First-principles data

| crystal | symmetry | system | method | remark | result |
|---|---|---|---|---|---|
| freestanding (011)-oriented ZrO2 thin film 8 cation layers thick, cut from the ferroelectric orthorhombic Pca2_1 phase | - | polar axis c, with 1 × (OH⁻ added on the positive face and H⁺ added on the negative face) per 38 Å² cell | r²SCAN on r²SCAN+rVV10 geometries | not checked against measurements | γ_surf (mean of both faces, relative to the crystal and free H2O at 0 K) 1.13 J/m2; E_rel w.r.t. monoclinic P21/c bulk and H2O(g) at 0 K 382.6 meV per cation; bulk energy difference ΔE, parent phase minus monoclinic (P21/c) phase 50.0 meV per cation |
| slab model of the orthorhombic Pbcn HfO2 (010) surface (free-standing, 2 cation layers) | - | indexed on a 4.9 × 5.7 × 5.2 Å cell, bare | one-shot HSE06 on r²SCAN+rVV10 orbitals and geometries | not checked against measurements | γ_surf (mean of both faces) 1.36 J/m2; energy difference E − Em (m: bulk monoclinic P21/c phase) 1146.1 meV per cation; bulk energy difference ΔE, parent phase minus monoclinic (P21/c) phase 65.4 meV per cation |
| a free-standing (10-10) film of 8 cation layers cut from wurtzite (P63mc) AlN | - | bare | LDA on r²SCAN+rVV10 geometries | not checked against measurements | γ_surf (mean of both faces) 2.46 J/m2; formation energy E_f with respect to bulk wurtzite (P63mc) 296.3 meV per cation; absolute value of the vacuum-level discontinuity across the film 0.00 eV |
| slab model of the tetragonal Hf0.5Zr0.5O2 (001) surface (P42/nmc, free-standing, 6 cation layers) | - | indexed on a 3.6 × 3.6 × 5.2 Å cell, Hf and Zr in alternate planes, at -1.5% biaxial strain, bare | one-shot HSE06 on r²SCAN+rVV10 orbitals and geometries | not checked against measurements | γ_surf (mean of both faces, relative to the equally strained crystal) 1.27 J/m2; total energy minus that of the strain-free bulk P21/c structure 478.8 meV per cation; E_rel of the parent bulk at equal strain (ref. unstrained bulk m-phase, P21/c) 151.0 meV per cation |
| free-standing wurtzite (P6_3mc) ZnO(10-10) slab with 8 cation layers | - | bare | one-shot HSE06 on r²SCAN+rVV10 orbitals and geometries | not checked against measurements | γ_surf (mean of both faces) 1.01 J/m2; formation energy E_f with respect to bulk wurtzite (P63mc) 132.0 meV per cation |
| freestanding (001)-oriented film of θ-phase Al2O3 (C2/m, 6 cation layers thick) | - | indexed on a 11.8 × 2.9 × 5.6 Å cell, 2×1 cell, with 1 × (O replaced by 2 F) on each face per 34 Å² cell | r²SCAN+rVV10 | not checked against measurements | γ_surf (mean of both faces, relative to the crystal and free HF and H2O at 0 K) 1.00 J/m2; energy relative to the bulk α (corundum, R-3c) phase and free HF and H2O at 0 K 254.6 meV per cation; energy of the crystal that it was cut from relative to the bulk α (corundum, R-3c) phase 76.9 meV per cation; formation energy of the F-substituted slab from the clean slab and HF with loss of H2O, per O replaced by 2 F (negative if favourable) -3.686 eV; absolute value of the vacuum-level discontinuity across the film 0.00 eV; ΔIP vs. bare film (bulk VBM reference, mean of both surfaces) 0.44 eV |
| unsupported slab model of β-Ga2O3(001) built from 6 cation layers of the C2/m crystal | - | indexed on a 12.2 × 3.0 × 5.8 Å cell, 2×1 cell, with 2 HCl taken up on each face per 37 Å² cell | r²SCAN on r²SCAN+rVV10 geometries | not checked against measurements | γ_surf (mean of both faces, relative to the crystal and free HCl at 0 K) -0.39 J/m2; energy relative to the bulk β (C2/m) phase and free HCl at 0 K -76.3 meV per cation; ΔE per adsorbed HCl with respect to the clean film (negative when adsorption is favored) -2.334 eV |
| Rh2Si | Pnma | (101) surface, outer planes as cut: Si/Rh/Rh/Rh at depths of 0.0/0.2/0.5/0.7 Å, number 1 by rising energy of 2 such terminations, which differ deeper down, axes: 5.5 × 3.9 × 7.4 Å | r²SCAN+rVV10//rev-vdW-DF2 | not checked against measurements | γ_surf (at mid-range chemical potentials) 2.49 J/m2 |